Crystal & System & Method & Remark & Gallium 2p3/2 ionisation energy referred to the adsorbate-free surface's vacuum level after calibration against a single measured line [eV] \\
\hline
amorphous InGaZnO4 surface with OH at an areal density of 6.9 nm⁻² & surface Ga atom (bonded to 5 O; 4.4 Å below the adsorbate-free surface's top heavy atom) beside reacted SiH2I2 (split into SiH2 (on O), I (on Zn) and I (on In)), coverage = 0.86/nm2 & HSE06 ΔSCF on r²SCAN+rVV10 geometries & its lab check passed, but had no case like this; one small patch, and a learned potential made the glass; the surface is metastable, as it has a lower form; its calibration, in a metal, may not carry over; other products may be lower & 1122.11 \\